When a neutral Au vacancy defect (next to 6 Au, 3 In and 5 Sc) in Sc2Au3In (space group P-3m1) (supercell of 36 atoms) is calculated with r2SCAN, the density of states within about 0.4 eV of the Fermi level is 0.495 states/eV per atom. We ran r2SCAN+D3(BJ)-ATM on ZrCu4Zn (space group F-43m) and found that its density of states within about 0.4 eV of the Fermi level is 0.327 states/eV per atom. When a Cd-for-Sn substitution in Ca3CoIn3Sn2 (space group P-62m) (1/6 substitution) is calculated with SCAN+rVV10, the density of states within about 0.4 eV of the Fermi level is 0.544 states/eV per atom. When an Ag-for-Sn substitution (10-fold site) in Pt2Sn3 (space group P63/mmc) (x_Ag = 16.7%) is calculated with WC, the density of states within about 0.4 eV of the Fermi level is 0.352 states/eV per atom. When Ti2NbN3 (space group Immm) (with -2% equibiaxial strain applied parallel to (010)) is calculated with r2SCAN, the density of states within about 0.4 eV of the Fermi level is 0.394 states/eV per atom. When a Sn-for-Si substitution (4-fold site) in Ce2Si7 (space group Cmmm) (1/28 substitution) is calculated with SCAN, the density of states within about 0.4 eV of the Fermi level is 0.924 states/eV per atom. We ran r2SCAN on a neutral Mg vacancy defect in MgGa6Al (space group P4/mmm) (supercell of 32 atoms) and found that its density of states within about 0.4 eV of the Fermi level is 0.348 states/eV per atom. We ran AM05 on CuAl2Se4 (space group P-42m) and found that its density of states within about 0.4 eV of the Fermi level is 0.517 states/eV per atom. When a Ga-for-Sn substitution in La3SnO3 (space group C2/m) (1/4 substitution) is calculated with HSE06 (remark: doubtful: the average over energy may be far from the value at the Fermi level itself, and can even change the other way), the density of states within about 0.4 eV of the Fermi level is 0.123 states/eV per atom. We ran optB88-vdW on a neutral Sn vacancy defect (4-fold site) in Au4In3Sn2Sb (space group P3m1) (supercell of 30 atoms) and found that its density of states within about 0.4 eV of the Fermi level is 0.392 states/eV per atom. We ran SG4 on a Br-for-B substitution in Cr2B (space group I4/mcm) (1/8 substitution) and found that its density of states within about 0.4 eV of the Fermi level is 0.893 states/eV per atom. When an Au-for-Ru substitution in WRuNi2 (space group I-4m2) (1/8 substitution) is calculated with HISS, the density of states within about 0.4 eV of the Fermi level is 0.438 states/eV per atom. We ran r2SCAN on MoW6Al (space group C2/m) and found that its density of states within about 0.4 eV of the Fermi level is 0.521 states/eV per atom. We ran HSEsol on TiCoNiCu (space group F-43m) and found that its density of states within about 0.4 eV of the Fermi level is 0.343 states/eV per atom. When a neutral F vacancy defect (2-fold site) in TlCuF3 (space group I4/mcm) (supercell of 30 atoms) is calculated with optB88-vdW, the density of states within about 0.4 eV of the Fermi level is 0.296 states/eV per atom. We ran r2SCAN on a Sn-for-Ge substitution (next to 3 Ir) in Mg4IrPdGe2 (space group P-6m2) (x_Sn = 12.5%) and found that its density of states within about 0.4 eV of the Fermi level is 0.186 states/eV per atom. We ran vdW-DF3-opt1 on Ca2AgIn8 (space group P4/mmm) and found that its density of states within about 0.4 eV of the Fermi level is 0.451 states/eV per atom. When a Pt-for-Rh substitution in Y2IrRh (space group P4/mmm) (1/8 substitution) is calculated with r2SCAN+rVV10, the density of states within about 0.4 eV of the Fermi level is 0.401 states/eV per atom. When a neutral Te vacancy defect (next to 6 Sn) in InSn3Te4 (space group P4/mmm) (supercell of 32 atoms) is calculated with rev-vdW-DF2, the density of states within about 0.4 eV of the Fermi level is 0.295 states/eV per atom. When an Al-for-Ge substitution in Hf2PdGe2 (space group P4/mbm) (1/12 substitution) is calculated with r2SCAN, the density of states within about 0.4 eV of the Fermi level is 0.367 states/eV per atom. We ran HSE06 on Ge2BiGaTe5 (space group R3m) and found that its density of states within about 0.4 eV of the Fermi level is 0.249 states/eV per atom. When Zr2AgAuZn4 (space group Amm2) is calculated with HSE06, the density of states within about 0.4 eV of the Fermi level is 0.394 states/eV per atom and the energy of mixing from ZrAuZn2 and ZrAgZn2 in the Cmcm structure is 2.948 meV/atom. When a neutral Co-on-Sn antisite in CoPt9Sn2 (space group P4/mmm) (supercell of 24 atoms) is calculated with r2SCAN+rVV10 (remark: not the ground state), the density of states within about 0.4 eV of the Fermi level is 0.658 states/eV per atom, the spin polarisation near the Fermi level is -9.83 % and the largest spin moment on one atom is 2.461 μB. When In substituting for Ga (site 1 of 3) in Sr2Au3Ga4Sb (space group C222) (1 in 12) is calculated with r2SCAN+SOC, the density of states within about 0.4 eV of the Fermi level is 0.362 states/eV per atom.